Simulation summary

adatom of S on free-standing monolayer WS2 (2H) under 2% biaxial compression; HSE (remark: not checked against measurements); formation energy of the neutral defect relative to α-S: 1.33 eV; energy of formation when neutral, tungsten-rich environment: 2.68 eV; energy of formation when neutral, sulfur-rich environment: 1.33 eV
amorphous In-Ga-Zn oxide (In:Ga:Zn = 4:2:3), metal with a share of the trapped electrons at interstitial H (charge -1; with two electrons trapped on metals); r²SCAN (remark: such values missed their lab check, which had only other elements; a learned potential made the glass; most sites may ionize in a larger cell; some sites include a lasting rearrangement of the glass; most sites are probably less stable than at charge +1); ¹¹⁵In NMR quadrupolar coupling magnitude abs(C_Q), averaged over 28 In sites: 257 MHz; unsigned quadrupolar coupling C_Q of the ¹¹⁵In nucleus, lowest value among 28 sites where the species is In: 74 MHz; largest ¹¹⁵In NMR quadrupolar coupling magnitude C_Q among 28 sites where the atom in question is indium: 418 MHz; 1σ variation over 28 In sites in the unsigned ¹¹⁵In NMR quadrupolar coupling C_Q: 96 MHz; average absolute ¹¹⁵In quadrupole coupling constant C_Q for the 8 sites where In is bonded to 3 O: 329 MHz; average absolute ¹¹⁵In quadrupole coupling constant C_Q for the 15 sites where In is bonded to 4 O: 259 MHz